{"compound": "a-Ge–Te–Se–S (13 at.% Ge, 11 at.% Te, 27 at.% Se and 49 at.% S)", "method": "r2SCAN+rVV10", "remark": "a learned potential made the glass", "isochoric specific heat capacity from harmonic phonons at 100 K [kJ/(kg K)]": 0.250, "isochoric specific heat capacity from harmonic phonons at 150 K [kJ/(kg K)]": 0.308, "isochoric specific heat capacity from harmonic phonons at 200 K [kJ/(kg K)]": 0.342, "isochoric specific heat capacity from harmonic phonons at 250 K [kJ/(kg K)]": 0.363, "isochoric specific heat capacity from harmonic phonons at 300 K [kJ/(kg K)]": 0.376, "isochoric specific heat capacity from harmonic phonons at 400 K [kJ/(kg K)]": 0.391}
{"compound": "a-Si₀.₆₂Ca₀.₂₃B₀.₁₅Ox", "method": "r2SCAN+rVV10", "remark": "a learned potential made the glass", "isochoric specific heat capacity from harmonic phonons at 500 K [kJ/(kg K)]": 0.963, "isochoric specific heat capacity from harmonic phonons at 600 K [kJ/(kg K)]": 1.02}
{"compound": "a-Ge–Si–Se (44 at.% Ge, 23 at.% Si and 33 at.% Se)", "method": "r2SCAN+rVV10", "remark": "a learned potential made the glass", "isochoric specific heat capacity from harmonic phonons at 100 K [kJ/(kg K)]": 0.224, "isochoric specific heat capacity from harmonic phonons at 150 K [kJ/(kg K)]": 0.284, "isochoric specific heat capacity from harmonic phonons at 200 K [kJ/(kg K)]": 0.318, "isochoric specific heat capacity from harmonic phonons at 250 K [kJ/(kg K)]": 0.339, "isochoric specific heat capacity from harmonic phonons at 300 K [kJ/(kg K)]": 0.352, "isochoric specific heat capacity from harmonic phonons at 400 K [kJ/(kg K)]": 0.366}
{"compound": "a-AlSiOx (Al:Si = 90:10)", "method": "r2SCAN+rVV10", "remark": "a learned potential made the glass", "isochoric specific heat capacity from harmonic phonons at 500 K [kJ/(kg K)]": 1.01, "isochoric specific heat capacity from harmonic phonons at 600 K [kJ/(kg K)]": 1.07}
{"compound": "amorphous tin gallium indium oxide (Sn₀.₄₃Ga₀.₃₆In₀.₂₁O₁.₇₁₅)", "method": "r2SCAN+rVV10", "remark": "a learned potential made the glass", "isochoric specific heat capacity from harmonic phonons at 500 K [kJ/(kg K)]": 0.473, "isochoric specific heat capacity from harmonic phonons at 600 K [kJ/(kg K)]": 0.489}
{"compound": "a-Ge–As–Se (44 at.% Ge, 21 at.% As and 35 at.% Se)", "method": "r2SCAN+rVV10", "remark": "a learned potential made the glass", "isochoric specific heat capacity from harmonic phonons at 500 K [kJ/(kg K)]": 0.324, "isochoric specific heat capacity from harmonic phonons at 600 K [kJ/(kg K)]": 0.326}
{"compound": "Ni–Ta–Si metallic glass (68 at.% Ni, 5 at.% Ta and 27 at.% Si)", "method": "r²SCAN", "remark": "a learned potential made the glass", "isochoric specific heat capacity from harmonic phonons at 500 K [kJ/(kg K)]": 0.423, "isochoric specific heat capacity from harmonic phonons at 600 K [kJ/(kg K)]": 0.429}
{"compound": "amorphous As13Se41S31Te15", "method": "r2SCAN+rVV10", "remark": "a learned potential made the glass", "isochoric specific heat capacity from harmonic phonons at 100 K [kJ/(kg K)]": 0.236, "isochoric specific heat capacity from harmonic phonons at 150 K [kJ/(kg K)]": 0.281, "isochoric specific heat capacity from harmonic phonons at 200 K [kJ/(kg K)]": 0.305, "isochoric specific heat capacity from harmonic phonons at 250 K [kJ/(kg K)]": 0.319, "isochoric specific heat capacity from harmonic phonons at 300 K [kJ/(kg K)]": 0.328, "isochoric specific heat capacity from harmonic phonons at 400 K [kJ/(kg K)]": 0.337}
{"compound": "amorphous Si80B20 oxynitride with 40% N", "method": "r2SCAN+rVV10", "remark": "a learned potential made the glass", "isochoric specific heat capacity from harmonic phonons at 500 K [kJ/(kg K)]": 1.00, "isochoric specific heat capacity from harmonic phonons at 600 K [kJ/(kg K)]": 1.08}
{"compound": "a-Ge–Te (26 at.% Ge and 74 at.% Te)", "method": "r2SCAN+rVV10", "remark": "a learned potential made the glass", "isochoric specific heat capacity from harmonic phonons at 100 K [kJ/(kg K)]": 0.177, "isochoric specific heat capacity from harmonic phonons at 150 K [kJ/(kg K)]": 0.198, "isochoric specific heat capacity from harmonic phonons at 200 K [kJ/(kg K)]": 0.207, "isochoric specific heat capacity from harmonic phonons at 250 K [kJ/(kg K)]": 0.211, "isochoric specific heat capacity from harmonic phonons at 300 K [kJ/(kg K)]": 0.214, "isochoric specific heat capacity from harmonic phonons at 400 K [kJ/(kg K)]": 0.217}
{"compound": "a-GaZnOx (Ga:Zn = 95:5)", "method": "r2SCAN+rVV10", "remark": "a learned potential made the glass", "isochoric specific heat capacity from harmonic phonons at 100 K [kJ/(kg K)]": 0.202, "isochoric specific heat capacity from harmonic phonons at 150 K [kJ/(kg K)]": 0.304, "isochoric specific heat capacity from harmonic phonons at 200 K [kJ/(kg K)]": 0.384, "isochoric specific heat capacity from harmonic phonons at 250 K [kJ/(kg K)]": 0.445, "isochoric specific heat capacity from harmonic phonons at 300 K [kJ/(kg K)]": 0.491, "isochoric specific heat capacity from harmonic phonons at 400 K [kJ/(kg K)]": 0.551}
{"compound": "amorphous In70Ge24Zr6 oxide", "method": "r2SCAN+rVV10", "remark": "a learned potential made the glass", "isochoric specific heat capacity from harmonic phonons at 100 K [kJ/(kg K)]": 0.175, "isochoric specific heat capacity from harmonic phonons at 150 K [kJ/(kg K)]": 0.254, "isochoric specific heat capacity from harmonic phonons at 200 K [kJ/(kg K)]": 0.314, "isochoric specific heat capacity from harmonic phonons at 250 K [kJ/(kg K)]": 0.358, "isochoric specific heat capacity from harmonic phonons at 300 K [kJ/(kg K)]": 0.391, "isochoric specific heat capacity from harmonic phonons at 400 K [kJ/(kg K)]": 0.433}
{"compound": "a-La₀.₅Bi₀.₃₉Hf₀.₁₁Ox", "method": "r2SCAN+rVV10", "remark": "a learned potential made the glass", "isochoric specific heat capacity from harmonic phonons at 500 K [kJ/(kg K)]": 0.305, "isochoric specific heat capacity from harmonic phonons at 600 K [kJ/(kg K)]": 0.311}
{"compound": "amorphous Ni50B35W15", "method": "r²SCAN", "remark": "a learned potential made the glass", "isochoric specific heat capacity from harmonic phonons at 100 K [kJ/(kg K)]": 0.165, "isochoric specific heat capacity from harmonic phonons at 150 K [kJ/(kg K)]": 0.233, "isochoric specific heat capacity from harmonic phonons at 200 K [kJ/(kg K)]": 0.280, "isochoric specific heat capacity from harmonic phonons at 250 K [kJ/(kg K)]": 0.312, "isochoric specific heat capacity from harmonic phonons at 300 K [kJ/(kg K)]": 0.335, "isochoric specific heat capacity from harmonic phonons at 400 K [kJ/(kg K)]": 0.363}
{"compound": "a-Sn₀.₃₁Ge₀.₂₈In₀.₂₂Ga₀.₁₉Ox", "method": "r2SCAN+rVV10", "remark": "a learned potential made the glass", "isochoric specific heat capacity from harmonic phonons at 100 K [kJ/(kg K)]": 0.176, "isochoric specific heat capacity from harmonic phonons at 150 K [kJ/(kg K)]": 0.261, "isochoric specific heat capacity from harmonic phonons at 200 K [kJ/(kg K)]": 0.327, "isochoric specific heat capacity from harmonic phonons at 250 K [kJ/(kg K)]": 0.378, "isochoric specific heat capacity from harmonic phonons at 300 K [kJ/(kg K)]": 0.416, "isochoric specific heat capacity from harmonic phonons at 400 K [kJ/(kg K)]": 0.466}
{"compound": "a-C:H (7 at.% H, 2.508 g/cc)", "method": "r2SCAN+rVV10", "remark": "a learned potential made the glass", "isochoric specific heat capacity from harmonic phonons at 100 K [kJ/(kg K)]": 0.104, "isochoric specific heat capacity from harmonic phonons at 150 K [kJ/(kg K)]": 0.244, "isochoric specific heat capacity from harmonic phonons at 200 K [kJ/(kg K)]": 0.411, "isochoric specific heat capacity from harmonic phonons at 250 K [kJ/(kg K)]": 0.586, "isochoric specific heat capacity from harmonic phonons at 300 K [kJ/(kg K)]": 0.757, "isochoric specific heat capacity from harmonic phonons at 400 K [kJ/(kg K)]": 1.06}
{"compound": "a-Si-O-N (N/(N+O) = 0.16)", "method": "r2SCAN+rVV10", "remark": "a learned potential made the glass; the cells have voids", "isochoric specific heat capacity from harmonic phonons at 100 K [kJ/(kg K)]": 0.236, "isochoric specific heat capacity from harmonic phonons at 150 K [kJ/(kg K)]": 0.387, "isochoric specific heat capacity from harmonic phonons at 200 K [kJ/(kg K)]": 0.517, "isochoric specific heat capacity from harmonic phonons at 250 K [kJ/(kg K)]": 0.629, "isochoric specific heat capacity from harmonic phonons at 300 K [kJ/(kg K)]": 0.723, "isochoric specific heat capacity from harmonic phonons at 400 K [kJ/(kg K)]": 0.868}
{"compound": "a-As–Te–S (13 at.% As, 56 at.% Te and 31 at.% S)", "method": "r2SCAN+rVV10", "remark": "a learned potential made the glass", "isochoric specific heat capacity from harmonic phonons at 100 K [kJ/(kg K)]": 0.199, "isochoric specific heat capacity from harmonic phonons at 150 K [kJ/(kg K)]": 0.230, "isochoric specific heat capacity from harmonic phonons at 200 K [kJ/(kg K)]": 0.246, "isochoric specific heat capacity from harmonic phonons at 250 K [kJ/(kg K)]": 0.255, "isochoric specific heat capacity from harmonic phonons at 300 K [kJ/(kg K)]": 0.260, "isochoric specific heat capacity from harmonic phonons at 400 K [kJ/(kg K)]": 0.266}
{"compound": "a-Ge–Sb–Te–Se (35 at.% Ge, 14 at.% Sb, 22 at.% Te and 29 at.% Se)", "method": "r2SCAN+rVV10", "remark": "a learned potential made the glass", "isochoric specific heat capacity from harmonic phonons at 500 K [kJ/(kg K)]": 0.263, "isochoric specific heat capacity from harmonic phonons at 600 K [kJ/(kg K)]": 0.264}
{"compound": "a-Si₀.₄₉Y₀.₃B₀.₂₁Ox", "method": "r2SCAN+rVV10", "remark": "a learned potential made the glass", "isochoric specific heat capacity from harmonic phonons at 500 K [kJ/(kg K)]": 0.778, "isochoric specific heat capacity from harmonic phonons at 600 K [kJ/(kg K)]": 0.824}
{"compound": "a-C:H (48 at.% H, 1.716 g/cc)", "method": "r2SCAN+rVV10", "remark": "a learned potential made the glass", "isochoric specific heat capacity from harmonic phonons at 100 K [kJ/(kg K)]": 0.277, "isochoric specific heat capacity from harmonic phonons at 150 K [kJ/(kg K)]": 0.478, "isochoric specific heat capacity from harmonic phonons at 200 K [kJ/(kg K)]": 0.677, "isochoric specific heat capacity from harmonic phonons at 250 K [kJ/(kg K)]": 0.879, "isochoric specific heat capacity from harmonic phonons at 300 K [kJ/(kg K)]": 1.08, "isochoric specific heat capacity from harmonic phonons at 400 K [kJ/(kg K)]": 1.47}
{"compound": "amorphous Ni54N27Zr19", "method": "r²SCAN", "remark": "a learned potential made the glass; the alloy has partly unmixed", "isochoric specific heat capacity from harmonic phonons at 100 K [kJ/(kg K)]": 0.215, "isochoric specific heat capacity from harmonic phonons at 150 K [kJ/(kg K)]": 0.295, "isochoric specific heat capacity from harmonic phonons at 200 K [kJ/(kg K)]": 0.345, "isochoric specific heat capacity from harmonic phonons at 250 K [kJ/(kg K)]": 0.379, "isochoric specific heat capacity from harmonic phonons at 300 K [kJ/(kg K)]": 0.401, "isochoric specific heat capacity from harmonic phonons at 400 K [kJ/(kg K)]": 0.428}
{"compound": "amorphous Sb52Te48", "method": "r2SCAN+rVV10", "remark": "a learned potential made the glass", "isochoric specific heat capacity from harmonic phonons at 500 K [kJ/(kg K)]": 0.199, "isochoric specific heat capacity from harmonic phonons at 600 K [kJ/(kg K)]": 0.199}
{"compound": "a-Hf₀.₆Mg₀.₂₃Ti₀.₁₂Si₀.₀₅Ox", "method": "r2SCAN+rVV10", "remark": "a learned potential made the glass", "isochoric specific heat capacity from harmonic phonons at 100 K [kJ/(kg K)]": 0.136, "isochoric specific heat capacity from harmonic phonons at 150 K [kJ/(kg K)]": 0.210, "isochoric specific heat capacity from harmonic phonons at 200 K [kJ/(kg K)]": 0.269, "isochoric specific heat capacity from harmonic phonons at 250 K [kJ/(kg K)]": 0.313, "isochoric specific heat capacity from harmonic phonons at 300 K [kJ/(kg K)]": 0.346, "isochoric specific heat capacity from harmonic phonons at 400 K [kJ/(kg K)]": 0.389}